DFT results

reaction Ni(CH2CHCH2)* + H* → Ni* + CH3CHCH2* on Al-terminated Ni2Al3(10-11) by harmonic transition-state theory on rev-vdW-DF2 (remark: this method missed its lab check on barriers; the surface itself rearranges; the saddle is only one stage's, and another may be higher; a lower minimum than the products' lies just after the saddle; DFT didn't follow the whole path) → log10 of the backward rate constant in s⁻¹ (300 °C, per site at unit coverages) 2.7